scheelite-type BiAsO₄(1 0 1), terminated by Bi over O, from the bulk band edges
functional: r²SCAN
electron affinity (EA): 2.99 eV

zinc tin oxide (ZnSn₂O₅) (Cmcm), (0 0 1) slab, terminated by O over SnO, from the bulk band edges
functional: HSE06
electron affinity (EA): 4.80 eV